First-principles data

IrCo3 (No. 47) by r2SCAN meta-GGA => states at the Fermi level per eV per atom of its element (Co 3d) 0.68, states at the Fermi level per eV per atom of its element (Ir 5d) 0.57
SnMnAg2S4 (No. 121) by r2SCAN meta-GGA => energy above hull 13 meV/atom, cohesive energy 3.53 eV/atom, density 4.56 g/cm³, formation energy with spin-orbit coupling -0.517 eV/atom [experimental value: SnMnAg2S4 (orthorhombic): density = 4.55 g/cm³ (from X-ray cell)]